Simulation summary

Q: What does PBEsol give for Na3TaNb2O9 in Cmmm (remark: doubtful)?
A: The electron band mass is 0.39 mₑ.

Q: What does RPBE give for orthorhombic thallium tantalum niobium oxide (Tl6TaNbO8) in Amm2?
A: The electron band mass is 0.63 mₑ.

Task: estimate the r2SCAN+rVV10 result for Li2TaNbO6 in C2/m (remark: doubtful).
Answer: electron band mass 1.67 mₑ

Q: What does PBEsol give for a sheet of hafnium tin sulfide (Hf2SnS6)?
A: The electron band mass is 0.44 mₑ.